At the MACE-MPA-0+D3(BJ) (machine-learned potential) level, an atomically thin sheet of BiSbTe3 (R3m) (2 layers) shows a cleaving energy of 0.50 J/m².
At the PBE+D3(BJ) level, an atomically thin sheet of tetradymite-type Bi2SeTe2 (1 layer) shows a cleaving energy of 0.44 J/m².
According to r2SCAN+D3(BJ), an atomically thin sheet of BiSbSeTe2 (R3m) (1 layer) has a cleaving energy of 0.32 J/m².
At the PBE+D3(BJ) level, a sheet of CdCl2-type CdBr2 (R-3m) (3 layers) shows a cleaving energy of 0.21 J/m².
According to PBE+D3(BJ), an atomically thin sheet of W3MoS7Te (Cm) (1 layer) has a cleaving energy of 0.54 J/m².
At the CHGNet 0.3.0+D3(BJ) (machine-learned potential) level, a sheet of CdCl2 (R-3m) (3 layers) shows a cleaving energy of 0.16 J/m².
At the optB88-vdW level, an atomically thin sheet of berndtite (tin disulfide) (P-3m1) (4 layers) shows a cleaving energy of 0.39 J/m².
According to r2SCAN+D3(BJ), an atomically thin sheet of ordered SnS0.5Se1.5 (P21/m) (3 layers) has a cleaving energy of 0.30 J/m².
According to PBE+D3(BJ), an atomically thin sheet of ordered Hf0.5Zr0.5S2 (P2/m) (2 layers) has a cleaving energy of 0.42 J/m².
At the SevenNet-0+D3(BJ) (machine-learned potential) level, an atomically thin sheet of Ge3Si3P4As2 (Cm) (2 layers) shows a cleaving energy of 0.42 J/m².
According to PBE+D3(BJ), an atomically thin sheet of TaS2 (tantalum disulfide) (R-3m) (2 layers) has a cleaving energy of 0.56 J/m².
According to PET-OMat-S+D3(BJ) (machine-learned potential), an atomically thin sheet of ordered WS1.5Se0.5 (Cm) (1 layer) has a cleaving energy of 0.53 J/m².
At the PET-OMAD-S+D3(BJ) (machine-learned potential) level, an atomically thin sheet of Mg4H2O5 (P-3m1) (2 layers) shows a cleaving energy of 0.95 J/m².
According to PBE+D3(BJ), an atomically thin sheet of WSSe (R3m) (4 layers) has a cleaving energy of 0.67 J/m².
At the PET-MAD-S 1.6+D3(BJ) (machine-learned potential) level, a sheet of Re3Se4Cl (P-1) (2 layers) shows a cleaving energy of 0.37 J/m².
At the PBE+D3(BJ) level, an atomically thin sheet of HfZrSe2Te2 (Pm) (1 layer) shows a cleaving energy of 0.47 J/m².